DFT results

- SnZn2SiO6 (R-3, #148): MACE-MPA-0 (machine-learned potential) elastic modulus C44 13.86 GPa, highest zone-center phonon frequency of the computed cell 729.8 cm^-1, Poisson's ratio (Voigt–Reuss–Hill average) 0.400, isotropic aggregate V_P 5.914 km s⁻¹, v_t (polycrystal) 2.412 km s⁻¹, Debye temperature from elastic constants 369.4 K
- Sn2KAsBr2 (P-6m2, #187): DFT-PBE elastic modulus C44 15.30 GPa, Poisson's ratio (Voigt–Reuss–Hill average) 0.304, isotropic aggregate V_P 3.165 km s⁻¹, v_t (polycrystal) 1.678 km s⁻¹, Debye temperature from elastic constants 175.0 K
- BiSbI6 (P312, #149): PET-MAD-S 1.6+D3(BJ) (machine-learned potential) elastic modulus C44 4.00 GPa
- Ga3Ta2 (P4/m, #83): PET-OMat-S (machine-learned potential) elastic modulus C44 67.83 GPa
- In3ScC3 (P-6m2, #187): PET-OMat-S (machine-learned potential) elastic modulus C44 11.66 GPa, Poisson's ratio (Voigt–Reuss–Hill average) 0.369, isotropic aggregate V_P 4.493 km s⁻¹, v_t (polycrystal) 2.049 km s⁻¹, Debye temperature from elastic constants 260.9 K
- ordered W0.5Mo0.5N (P3m1, #156): MACE-MPA-0 (machine-learned potential) elastic modulus C44 41.06 GPa
- NiPtFe (P3m1, #156): EAM (force field) elastic modulus C44 44.55 GPa, Poisson's ratio (Voigt–Reuss–Hill average) 0.372, isotropic aggregate V_P 4.066 km s⁻¹, v_t (polycrystal) 1.836 km s⁻¹, Debye temperature from elastic constants 268.2 K
- Ni5Pt3Ge2Si2 (P3m1, #156): MACE-MPA-0 (machine-learned potential) elastic modulus C44 32.04 GPa, Poisson's ratio (Voigt–Reuss–Hill average) 0.404
- GeSi3C3Sn (P3m1, #156): PET-OMat-S (machine-learned potential) elastic modulus C44 78.35 GPa, Poisson's ratio (Voigt–Reuss–Hill average) 0.243, H_V (empirical estimate) 12.21 GPa
- Al2PAs (R3m): PET-OMAD-S (machine-learned potential) elastic modulus C44 33.56 GPa, Poisson's ratio (Voigt–Reuss–Hill average) 0.281, H_V (empirical estimate) 5.819 GPa, isotropic aggregate V_P 6.427 km s⁻¹, v_t (polycrystal) 3.545 km s⁻¹, Debye temperature from elastic constants 422.1 K
- NbHfN2 (P-6m2, #187): PET-MAD-S 1.6 (machine-learned potential) elastic modulus C44 166.7 GPa, Poisson's ratio (Voigt–Reuss–Hill average) 0.196
- Zr3HfCN3 (I4mm, #107): PET-OMAD-S (machine-learned potential) elastic modulus C44 115.9 GPa, Poisson's ratio (Voigt–Reuss–Hill average) 0.242
- LiGaSSe (P3m1): MACE-MPA-0 (machine-learned potential) elastic modulus C44 17.93 GPa, Poisson's ratio (Voigt–Reuss–Hill average) 0.298, isotropic aggregate V_P 4.548 km s⁻¹, v_t (polycrystal) 2.438 km s⁻¹, Debye temperature from elastic constants 308.7 K
- SnGe4Si (P3m1, #156): DFT-PBE elastic modulus C44 35.54 GPa, Poisson's ratio (Voigt–Reuss–Hill average) 0.222, H_V (empirical estimate) 5.817 GPa, isotropic aggregate V_P 4.752 km s⁻¹, v_t (polycrystal) 2.842 km s⁻¹, Debye temperature from elastic constants 318.6 K
- TaHf2C3 (I4/mmm, #139): MACE-MPA-0 (machine-learned potential) elastic modulus C44 212.5 GPa
- bismuth vanadium tetraoxide (P4/nbm, #125): PET-OMAD-S (machine-learned potential) elastic modulus C44 57.22 GPa, Poisson's ratio (Voigt–Reuss–Hill average) 0.336, isotropic aggregate V_P 5.149 km s⁻¹, v_t (polycrystal) 2.560 km s⁻¹, Debye temperature from elastic constants 368.8 K
- Al5Cu2Ni2Pt (P3m1, #156): EAM (force field) elastic modulus C44 24.05 GPa, Poisson's ratio (Voigt–Reuss–Hill average) 0.404, isotropic aggregate V_P 4.165 km s⁻¹, v_t (polycrystal) 1.669 km s⁻¹, Debye temperature from elastic constants 226.9 K
- PdCoFe2 (P4/mmm, #123): EAM (force field) elastic modulus C44 98.23 GPa
- NbTaN (P3m1, #156): PET-OMAD-S (machine-learned potential) elastic modulus C44 75.19 GPa, Poisson's ratio (Voigt–Reuss–Hill average) 0.339, isotropic aggregate V_P 5.497 km s⁻¹, v_t (polycrystal) 2.714 km s⁻¹, Debye temperature from elastic constants 383.5 K
- phosphorus(III) iodide (R-3, #148): PET-OMAD-S+D3(BJ) (machine-learned potential) elastic modulus C44 12.15 GPa, Poisson's ratio (Voigt–Reuss–Hill average) 0.215
- ordered Sn0.5Si0.5C (P3m1, #156): PET-OMAD-S (machine-learned potential) elastic modulus C44 88.84 GPa
- InAl3Ga4Sb8 (R3m, #160): SevenNet-l3i5 (machine-learned potential) elastic modulus C44 15.22 GPa, highest zone-center phonon frequency of the computed cell 271.9 cm^-1, mixing energy relative to GaAlSb2 and GaInSb2 in the R3m structure 1.845 meV atom⁻¹, Poisson's ratio (Voigt–Reuss–Hill average) 0.290, H_V (empirical estimate) 2.549 GPa, isotropic aggregate V_P 3.413 km s⁻¹
- CuNiCo (P3m1, #156): MACE-MPA-0 (machine-learned potential) elastic modulus C44 67.72 GPa, Poisson's ratio (Voigt–Reuss–Hill average) 0.299, isotropic aggregate V_P 5.596 km s⁻¹, v_t (polycrystal) 2.998 km s⁻¹, Debye temperature from elastic constants 444.8 K
- alpha-cristobalite germanium(IV) oxide: DFT-r2SCAN elastic modulus C44 46.69 GPa
- Hg3ZnS2Te2 (P3m1, #156): SevenNet-0 (machine-learned potential) elastic modulus C44 8.46 GPa, highest zone-center phonon frequency of the computed cell 250.7 cm^-1
- SnCdSb2 (P3m1, #156): PET-OMat-S (machine-learned potential) elastic modulus C44 11.15 GPa, Poisson's ratio (Voigt–Reuss–Hill average) 0.344, isotropic aggregate V_P 3.094 km s⁻¹, v_t (polycrystal) 1.508 km s⁻¹, Debye temperature from elastic constants 152.1 K
- SnTiSi8C10 (R3m, #160): DFT-PBEsol (remark: doubtful) elastic modulus C44 85.53 GPa, Poisson's ratio (Voigt–Reuss–Hill average) 0.239, isotropic aggregate V_P 9.898 km s⁻¹, v_t (polycrystal) 5.798 km s⁻¹, Debye temperature from elastic constants 857.8 K
- ordered InP0.4As0.6 (R3m, #160): PET-MAD-S 1.6 (machine-learned potential) elastic modulus C44 22.70 GPa
- cadmium hafnate (R32, #155): MACE-MPA-0 (machine-learned potential) elastic modulus C44 33.82 GPa, Poisson's ratio (Voigt–Reuss–Hill average) 0.372, isotropic aggregate V_P 4.608 km s⁻¹, v_t (polycrystal) 2.080 km s⁻¹, Debye temperature from elastic constants 293.1 K
- LaSH (P4/nmm): PET-OMat-S (machine-learned potential) elastic modulus C44 45.45 GPa, Poisson's ratio (Voigt–Reuss–Hill average) 0.260, isotropic aggregate V_P 5.011 km s⁻¹, v_t (polycrystal) 2.856 km s⁻¹, Debye temperature from elastic constants 360.6 K
- zinc silicon nitride (R3m, #160): PET-OMAD-S (machine-learned potential) elastic modulus C44 75.60 GPa, Poisson's ratio (Voigt–Reuss–Hill average) 0.278, isotropic aggregate V_P 7.990 km s⁻¹, v_t (polycrystal) 4.431 km s⁻¹, Debye temperature from elastic constants 671.8 K
- Ti2CrN3 (I4/mmm): PET-OMat-S (machine-learned potential) elastic modulus C44 107.3 GPa